GaAs, Ga_As–Ga_As pair, charge 0, spin 1, about Cs symmetry, nucleus: As with 4 Ga at 2.45 to 2.48 Å, 3.92 Å from the atom with the most spin, mean of 2 alike by DD-PBE0 on HSE06 geometries (remark: the ground state is unsure) -> quadrupole coupling constant e²qQ/h of ⁷⁵As 9.83 MHz, Voronoi spin population of the atom 0.038 electrons